Simulation summary

Compound  Symmetry  Case  Theory  Remark  Result
perovskite SrTiO3 with 3 Ba for Sr in 4 formula units  -  lowest arrangement found, (001) film at +2% biaxial strain, space group Pmm2, pseudocubic axes a ≤ b  DFT-PBEsol  the same calculation in r2SCAN+rVV10 missed its lab check; for one orientation of the dopants; the cell is polar, so this may be a frozen ferroelectric's response; r2SCAN+rVV10 missed a lab check of how strain shifts anatase's soft mode; omits the quantum motion that keeps real SrTiO3 non-polar  soft-mode frequency (E ∥ a) 146 1/cm; soft-mode frequency ω_s in the b direction 146 1/cm; soft phonon frequency for polarization along c 126 1/cm; relative weight of the soft mode in the phonon part of the permittivity (E ∥ a) 0.19; soft-mode dielectric strength normalised to the sum over all polar phonons (E ∥ b) 0.19; fraction of the c-axis ionic permittivity due to the soft mode 0.20
amorphous InGaZnO4 film surface with an areal OH density of 6.9/nm²  -  reaction O-H* + Ru(EtCp)2 → O-Ru(EtCp)* + EtCpH (Ru(EtCp)2 = bis(ethylcyclopentadienyl)ruthenium) at a full inhibitor layer of butanethiol (bound by BuSH + OH* → C4H9S* + H2O; 5.2 per nm²), less one molecule per cell,, 1.16 nm² periodic slab model  optB88-vdW//r2SCAN+rVV10  not checked against measurements; a higher saddle may lie on the way; a lower path may exist; a spectator ligand has slipped on or left its metal; one patch of a glass that a learned potential made; the reference layer relaxed to a lower form; the slab has a lower form  TS energy relative to separated reactants 3.02 eV; activation energy E_a referenced to the adsorbed state 4.00 eV; change in transition-state energy on inhibition, inhibited minus uninhibited, most favourable site on each surface 2.70 eV
layered hexagonal (held flat) AlN with In on 25% of the cation sites  -  stress-free, one quasi-random Al36In12N48 cell  DFT-r2SCAN  not checked against measurements  relative energy with respect to the wurtzite phase 340.6 meV per formula unit
WF6 adsorbed on bare monoclinic HfO2(-111)  -  coverage 0.76 per nm², intact  RPA@PBEsol//r2SCAN+rVV10  not checked against measurements; at best metastable, as a reacted form is lower in r2SCAN+rVV10  E_ad (negative values indicate attraction to the surface) -2.49 eV
O vacancy in amorphous In–Ga–Zn–O with a cation ratio In:Ga:Zn of 1:1:4  -  E_F at the CBM, referenced to ½O2  HSE06 (relaxed in HSE06)  a learned potential made the glass; not checked against measurements  SD over samples of the formation energy at the ground-state site, q = +2 0.16 eV; SD over samples of the formation energy at the ground-state site, q = 0 0.19 eV
gas-phase reaction Pt(C2H4)(CO)3 → Pt(CO)3 + C2H4  -  -  a collision-limit estimate on ωB97M(2)//PBE0-D3(BJ)  not checked against measurements  log10(k∞,max/s⁻¹) at 200 °C 12.9
gaseous SiMe2I2⁻  -  doublet, anion of: diiododimethylsilane  ωB97X-D3(BJ)  -  center-to-ligand Si-C separation 1.895 Å; center-to-ligand Si-I separation 2.700 Å; C–Si–C angle 106 °; ∠C–Si–I 98 °; I–Si–I angle 154 °
reaction Ni(cyclo[CCHCHCHCH])* → Ni* + cyclo[CCHCHCHCH]* on Ni/Si-terminated NiSi(111)  -  -  optB88-vdW//rev-vdW-DF2  this method puts whole depositions too far uphill  ΔE_rxn (species adsorbed separately) 0.18 eV
bare (100)-oriented silicon surface with asymmetric dimers in a primitive (2×2) pattern  -  C atom (in C4H13N2Si; bonded to 3 H and N; C-N 1.49 Å; one of 3 alike) of reacted SiH(NMe2)3 (split into C4H13N2Si (on Si) and C2H6N (on Si)), coverage 0.85 × 10¹⁴ cm⁻²  PBEsol ΔSCF on r2SCAN+rVV10 geometries  its lab check passed, but had no case like this; other products may be lower  C 1s XPS binding energy referred to the vacuum level of the surface before adsorption and calibrated to a single measured peak 291.30 eV
bare Mo(110)  -  reaction MoO2(acac)2 → C10H13MoO6* + H* (by C-H scission; MoO2(acac)2 = bis(acetylacetonato)dioxomolybdenum) at a full inhibitor layer of (dimethylamino)trimethylsilane (bound by SiMe3(NMe2) → SiC5H14N* + ½ H2; 2.0 per nm²), 1.54 nm² cell  r2SCAN+rVV10  not checked against measurements; a higher saddle may lie on the way; an unconfirmed saddle; the inhibitors move aside, over an unknown barrier  TS energy relative to separated reactants -3.23 eV; activation energy E_a referenced to the adsorbed state 0.47 eV; change in transition-state energy on inhibition, inhibited minus uninhibited, most favourable site on each surface 3.31 eV
the aqueous cleavage of the Si-O bond of Si(CH3)3-OSi(OH)3 (a cluster model of a silylated oxide or low-k film) by water (helped by NH4⁺)  -  3 further explicit waters, etchant at 1 mol/L, direct path with no adduct  r2SCAN-D4/SMD//B3LYP-D4  this method missed its lab check; the change with temperature is unreliable  log10 of the Eyring rate constant per bond (s⁻¹) at 80 °C and 1 M etchant -7.1
gas-phase dissociative ionization e⁻ + GaMe2(CH2tBu) → GaMe2⁺ + CH2tBu + 2 e⁻  -  -  ωB97M-V//ωB97X-D3(BJ)  not checked against measurements  reaction threshold energy from thermochemistry at 0 K 9.01 eV
Y,F-codoped t-HfO2 (P42/nmc) with 12.5% Y on the cation sublattice and 6.25% F on the anion sublattice  -  fully relaxed, single Hf28Y4O60F4 SQS  DFT (LDA)  not checked against measurements; the tetragonal cell is distorted, and is tetragonal only on average  shortest pseudocubic lattice parameter 5.051 Å; b_pc (a_pc ≤ b_pc ≤ c_pc) 5.053 Å; longest cell edge in the pseudocubic setting 5.150 Å
gas-phase dissociative electron attachment e⁻ + phenol → C6H5O (SMILES Oc1[c]cccc1) + H⁻  -  -  B2GP-PLYP-D3(BJ)//ωB97X-D3(BJ)  not checked against measurements  reaction threshold energy from thermochemistry at 0 K 4.26 eV
intermetallic Pd2In3  P-3m1, no. 164  -  TASK  not checked against measurements  ballistic-limit conductance per cross-sectional area, current crossing the (0001) plane 0.421 ×10¹⁵ S/m²; ballistic-limit conductance per cross-sectional area, current crossing the (10-10) plane 0.538 ×10¹⁵ S/m²; ballistic-limit conductance per cross-sectional area, current crossing the (11-20) plane 0.523 ×10¹⁵ S/m²; ballistic-limit conductance per cross-sectional area, current crossing the (10-11) plane 0.516 ×10¹⁵ S/m²; direction-averaged specific Sharvin conductance 0.505 ×10¹⁵ S/m²
cubic boron arsenide  F-43m, no. 216  B-site Cr, defect charge +1, spin moment 2 μ_B, phonon-electron scattering not included  r2SCAN + T-matrix and Boltzmann transport  this method missed its lab check on dopants that give free carriers; leaves out scattering by the defect's spin or reorientation  κ_ph (T = 300 K, n_def = 1 × 10¹⁷ cm⁻³) 1410 W m⁻¹ K⁻¹; k_L (300 K, defect conc. 1e18 cm⁻³) 1140 W m⁻¹ K⁻¹; κ_L at 300 K with 1 × 10¹⁹ defects/cm³ 478 W m⁻¹ K⁻¹; lattice heat conductivity for 1 × 10²⁰ defects per cubic centimetre at 300 K 127 W m⁻¹ K⁻¹
the aqueous conversion of [MoCl(OH)5]²⁻ (octahedral, triplet) to [MoOCl(OH)3]²⁻ (trigonal bipyramidal, triplet)  -  balanced by liquid water  r2SCAN-D4/SMD//B3LYP-D4 with no outer waters  not checked against measurements  standard free energy change ΔG° at 25 °C 18.8 kJ/mol
interstitial H atom in the vicinity of the a-Al2O3/a-InGa3Zn2O8 interface  -  distance to interface 2 = 3.0 Å, in a-InGa3Zn2O8, CN(O) = 1 at q = +1, CN(Ga) = 1 and CN(In) = 1 at q = -1  DFT-HSE06  one site in one model; not converged with the cell's size; its depth differs with its charge; this method missed its lab check  effective correlation energy U (negative for negative-U behavior), charge state 0 -6.39 eV
4H-silicon carbide  P63mc, no. 186  Si-site Sr, polytype 4H, cubic (k) Si site, charge state -2, N_def = 1E20 cm^-3, direction-averaged, carrier scattering of phonons omitted  HSE06 (partly with r2SCAN force constants) + T-matrix and Boltzmann transport  the same calculation in r2SCAN missed its lab check on dopants that give free carriers; the defect's scattering is probably a little low; may not be converged in the phonon mesh; from a small supercell, whose images affect the defect strongly  k_L (T = 300 K, boundary scattering length 20 nm) 24.8 W m⁻¹ K⁻¹; k_L (T = 300 K, boundary scattering length 100 nm) 51.6 W m⁻¹ K⁻¹; k_L (T = 300 K, boundary scattering length 1000 nm) 80.5 W m⁻¹ K⁻¹
t-HfO2 (P42/nmc) with 3.12% N on the anion sites and 1.56% compensating O vacancies (per O site)  -  in its most stable orientation for a coherent match to the (111) plane of the polar polymorph under -2% biaxial strain, Hf32O61N2 supercell  DFT-r2SCAN  the same calculation in r2SCAN+rVV10 missed its lab check; the tetragonal cell is distorted, and is tetragonal only on average  mean static dielectric constant at fixed strain 39.2; clamped static out-of-plane κ for a fourfold axis about 55° to the film normal 45.5; smallest principal component of the clamped static dielectric tensor 18.9; intermediate principal component of the static permittivity tensor (clamped) 36.6; greatest principal value of the static relative permittivity tensor at zero strain change 62.2
gas-phase dissociation LuMe → Lu + CH3  -  -  ωB97M-V//ωB97X-D3(BJ)  not checked against measurements; an atom's spin-orbit lowering may be too small  ΔE_diss(0 K) 3.19 eV
chlorine-covered Si(001) with a (2×1) reconstruction  -  reaction GeCl2(g) + Cl* → GeCl3* (insertion in a surface bond) at a surface Ge atom next to Si, computational cell spanning 2.36 nm^2  transition-state theory on rev-vdW-DF2//r2SCAN+rVV10  not checked against measurements  common logarithm of the reaction rate in s⁻¹ per open site under 1 Torr of reactant gas at 400 °C -1.8; common logarithm of the reaction rate in s⁻¹ per open site under 1 Torr of reactant gas at 600 °C -1.1; common logarithm of the reaction rate in s⁻¹ per open site under 1 Torr of reactant gas at 800 °C -0.6; common logarithm of the reaction rate in s⁻¹ per open site under 1 Torr of reactant gas at 1000 °C -0.2; log10(k_f/s⁻¹) at 400 °C starting from the adsorbed pre-reaction complex 6.9; log10(k_f/s⁻¹) at 600 °C starting from the adsorbed pre-reaction complex 7.9
conversion of HCl + Ti(OH)3(NHTi(OH)3) to Ti(OH)3(NH2) + TiCl(OH)3 in water  -  1 M undissociated species in pure water, implicit solvent only  PBE0-D3(BJ)/SMD//B3LYP-D4  checked against only a few measurements  free-energy change ΔG from reactants to products at 25 °C -110.8 kJ/mol
wurtzite GaN  P63mc  Na on Ga's site, charge +1, spin 3/2, about C3v symmetry, nucleus: N with 3 Ga at 1.94 to 1.96 Å and 1 Na at 2.23 Å, with the most spin, mean of 3 alike  DFT-HSE06  -  p-orbital spin population in the atom's PAW sphere 0.495 electrons
CH3C(CH3)N* dissociation to CH3C(CH2)N* + H* on the CoSi(100) surface exposing both Co and Si  -  -  RPBE//rev-vdW-DF2  -  E_a from the adsorbed reactant 1.30 eV
stepped Ir(211) with one Ir atom at a depth of 4.6 Å replaced by I  -  -  rev-vdW-DF2  this method missed its lab check on pure metals  E_f(I_Ir) vs. HI(g) − 0.5 H2(g) and solid Ir 4.42 eV
Ru(0001)/a-HfO2/Ru(0001)  -  O atom (bonded to 4 Hf at 2.05 to 2.69 Å; 2.1 Å from the defect's centre; 3.4 Å into the amorphous HfO2 from the electrode's outer plane) at an O vacancy (2.2 Å into the amorphous HfO2 from the electrode's outer plane) in a stack  PBEsol ΔSCF on r2SCAN geometries  atoms' shifts narrowly missed their lab check; one small model of the interface; the stack has a lower, rebuilt form; includes a wider rearrangement of the stack; the oxide's binding energies are probably too high  Fermi-level-referenced O 1s binding energy (calibrated with one measured line) 530.44 eV
amorphous gallium-zinc oxide (1:2 Ga:Zn)  -  Ga atom (neighbours O at 1.82, 1.84, 1.88 and 1.88 Å; nearest metal Ga at 2.83 Å; 4.14 Å from the defect) at an O vacancy (charge +1; the missing O was bonded to 1 Ga and 2 Zn; nearest metals Ga at 1.8 Å, Zn at 2.1 Å, Zn at 2.3 Å, Zn at 3.2 Å and Ga at 3.4 Å)  DFT-r2SCAN  a learned potential made the glass; it may ionize in a larger cell; this form is never the stable one in HSE06  site-projected s spin magnetisation (PAW sphere) 0.005 electrons; p-orbital spin population in the atom's PAW sphere 0.003 electrons; spin-up minus spin-down d occupation in the atom's PAW sphere 0.001 electrons
gaseous B(OH)3  -  -  PBE0-D3(BJ)  -  dipole moment μ 0.00 D; HOMO energy level -9.40 eV; calculated HOMO-LUMO separation 9.02 eV; zero-point vibrational energy 129.8 kJ/mol; standard molar entropy at 298 K 270 J/(mol K); ω of the strongest IR band (harmonic) 1475 1/cm
regular Si-N bond near the interface of nitrided SiO2 on the polar faces of 4H-SiC  -  0.3 Å into the amorphous SiO2 from interface 1, the Si face, (0001), of 4H-SiC against nitrided SiO2, total charge 0, reaction: Si-N + H2 → Si-H + H-N  DFT-HSE06  one path at one site in one model; not checked against measurements  energy of the final state relative to the initial state 0.70 eV
clean copper (111) surface  -  reaction HfCp(NMe2)3 → Hf(NMe2)3* + C5H5* (HfCp(NMe2)3 = (cyclopentadienyl)tris(dimethylamido)hafnium), 0.88 nm² surface unit cell, gas-phase pressure of 10 Pa  transition-state theory on rev-vdW-DF2//r2SCAN+rVV10  this method missed its lab check on sticking probabilities; a lower path may exist; crowded by its periodic images; with estimated vibrations  log10(k/s⁻¹) from the adsorbed state at 250 °C 1.7
hydroxylated α-cristobalite SiO2(101) with 4.9 single silanols per nm²  -  reaction O-Mo(NMe2)3* + H2O → O-Mo(NMe2)2(OH)* + HNMe2 (co-reactant's ligand exchange; following O-H* + Mo(NMe2)4 → O-Mo(NMe2)3* + HNMe2; the grafted Mo is bonded to one O of the surface), 1.63 nm² simulation cell  HSE06-D3(BJ)//r2SCAN+rVV10  not checked against measurements  pre-reaction adsorption energy, negative when bound -0.61 eV; energy change on going from the separated reactants to the separated products 0.20 eV